DFT results

neutral Kr atom interacting with a neutral Zr atom in vacuum, lowest state identified, spin-unrestricted SCF | scalar-relativistic ωB97M-V (remark: unlike r2SCAN's) | net number of unpaired electrons at 0.9 Å: 2 | net number of unpaired electrons at 1.3 Å: 2 | net number of unpaired electrons at 1.4 Å: 2 | net number of unpaired electrons at 1.5 Å: 2 | net number of unpaired electrons at 1.6 Å: 2 | net number of unpaired electrons at 2.2 Å: 2
CH3CCH adsorbed on Al/Ir-terminated IrAl(110) | detailed balance with unit sticking on RPBE//rev-vdW-DF2 (remark: the same calculation in rev-vdW-DF2 missed its lab check on binding energies) | log10 of the desorption rate constant in s⁻¹ at 200 °C: -0.9 | log10 of the desorption rate constant in s⁻¹ at 300 °C: 2.3 | log10 of the desorption rate constant in s⁻¹ at 400 °C: 4.5
the gas-phase dissociation CF2Cl2 → CFCl2 + F | B2GP-PLYP-D3(BJ)//ωB97X-D3(BJ) (remark: not checked against measurements) | dissociation energy at 0 K: 4.78 eV
Sn adatom on a free-standing 1H-WSe2 monolayer with a nearest-neighbour Se divacancy in the top layer | r²SCAN+rVV10 (remark: this method missed its lab check) | adsorption energy at the most stable site, relative to the isolated atom (positive = bound): 3.28 eV | transition-state energy for penetration relative to the free atom: 1.74 eV | adsorption energy at the most stable site relative to bulk Sn, negative if more stable than the bulk: 0.12 eV | transition-state energy for passing through the sheet, relative to bulk Sn: 5.13 eV | lowest-energy-site energy with respect to an adatom on the pristine monolayer: -2.29 eV | energy of the penetration transition state referenced to the adatom on the pristine sheet: 2.72 eV
benzotriazole adsorbed on bare monoclinic WO3(001), coverage 0.92 per nm², intact | r²SCAN+rVV10 | adsorption energy, defined as E(adsorbate/surface) − E(surface) − E(free adsorbate): -1.52 eV
gas-phase dissociative electron attachment e⁻ + WOCl4(NHMe2) → WCl4(NHMe2)⁻ + O | PBE0-D3(BJ)//ωB97X-D3(BJ) (remark: not checked against measurements) | thermodynamic threshold energy at 0 K: 3.62 eV
gas-phase dissociative ionization e⁻ + tBuF → CH3CF(CH2)CH3⁺ (rearranged) + H + 2 e⁻, parent molecule: tert-butyl fluoride | B2GP-PLYP-D3(BJ)//ωB97X-D3(BJ) (remark: this method's mean absolute error is over its lab check's limit) | thermodynamic threshold energy at 0 K: 11.21 eV
gas-phase silylation reaction WOCl4 + SiH4 → WO(SiH3)Cl3 + HCl | PBE0-D3(BJ)//ωB97X-D3(BJ) (remark: not checked against measurements) | ΔH_rxn at 298 K: 61.6 kJ/mol